First-principles data

| Compound | System | Method | Remark | Gallium-69 contact hyperfine constant [MHz] | ⁶⁹Ga anisotropic hyperfine parameter b (A∥ = a + 2b) [MHz] |
|---|---|---|---|---|---|
| hexagonal GaN | pair made of phosphorus on the nitrogen site and beryllium in an interstitial position (P_N–Be_i), charge +1, spin 1/2, about Cs symmetry, nucleus: Ga with 4 N at 1.94 to 2.09 Å and 1 Be at 2.40 Å, 2.4 Å from the atom with the most spin, mean of 2 alike | r²SCAN on HSE06 geometries | this charge is never the stable one; the isotropic part lacks core polarization; in a test radical the isotropic part was over 25% off the all-electron value | 21.1 | 16.1 |